DFT results

According to PBEsol on HSE06 geometries, Hf on Zr's site next to interstitial O in monoclinic ZrO2 (space group P21/c) (charge -1, spin 1/2, about C1 symmetry, nucleus: Zr with 8 O at 2.07 to 2.33 Å, 2.11 Å from the atom with the most spin) (remark: this charge is never the stable one) has a quadrupole coupling eQVzz/h of ⁹¹Zr of 25.4 MHz and a net spin on the atom (in its Voronoi cell) of -0.013 electrons.

At the PBEsol on HSE06 geometries level, F on O's site next to Mg on Hf's site in HfZrO4 (space group Pc) (polar orthorhombic phase, Hf and Zr in alternate (001) planes, charge 0, spin 1/2, on the O site with 1 Hf and 2 Zr at a mean 2.11 Å, about C1 symmetry, nucleus: Zr with 7 O at 2.01 to 2.27 Å, 2.27 Å from the atom with the most spin) (remark: this charge is never the stable one) shows a quadrupole coupling eQVzz/h of ⁹¹Zr of -29.8 MHz and a net spin on the atom (in its Voronoi cell) of -0.009 electrons.